Task: estimate the PBEsol result for CsAgZnSe2 in Cmme.
Answer: formation energy -0.71 eV per atom

Task: estimate the r²SCAN result for Np2 Rh2 Zn1 in P4/mbm, no. 127.
Answer: formation energy -0.51 eV per atom